First-principles data

r2SCAN+rVV10 gives the etch step (*Ge)GeF3 + HF(g) + HF(g) → *GeH + GeF4(g) + HF(g) (HF breaking the last Ge-Ge back bond, with a second HF as the proton's relay; once the site has reacted with 2 HF) on hydrogen-terminated germanium (111) with one Ge-H bond per top-layer atom (simulation box with 1.25 nm² in-plane area) (remark: may include the relief of strain in an etched pit; other bonds change too; the product probably lies well above its usual form) a bond length d_Ge–H in the product for the bond formed in the reaction of 1.81 angstrom.